First-principles data

PET-OMat-S (machine-learned potential) gives a neutral cobalt-on-aluminum antisite defect (site 1 of 7) in CoAl<sub>3</sub> (space group No. 2) (32-atom cell, Co-rich) an E<sub>form</sub> of 0.29 eV.